Crystal, Space group, Functional, Result
Co₄Ni₂Rh, R3m, GGA-PBE, lattice constant a 2.548 angstrom; c-axis lattice parameter 43.14 angstrom; ρ 9.365 g/cc; avg. NN distance r_NN 2.489 angstrom; minimum first-shell coordination distance d_min of Rh 2.548 angstrom; largest Rh–ligand distance in the first coordination shell 2.633 angstrom
molybdenum, -, r²SCAN, N(E) within ~0.2 eV of E_F 0.572 states/eV per atom; ⟨v_F⟩ 8.198 10⁵ m/s